Computed values

Calculations on an arsenic–germanium defect pair (As<sub>Si</sub>–Ge<sub>Si</sub>) in alpha-quartz silicon(IV) oxide (P3<sub>2</sub>21, No. 154) (charge 0, spin 1/2, about C1 symmetry, nucleus: O with 2 Si at 1.60 Å, 4.22 Å from the atom with the most spin) with DD-PBE0 on HSE06 geometries (remark: this charge is never the stable one) yield a Fermi contact hyperfine coupling a<sub>iso</sub> of ¹⁷O of -6.20 MHz, an anisotropic ¹⁷O hyperfine coupling constant b (A∥ = a + 2b) of -1.80 MHz, a nuclear quadrupole coupling constant of ¹⁷O of -5.15 MHz and a spin-up minus spin-down electron count in the atom's Voronoi cell of 0.010 electrons.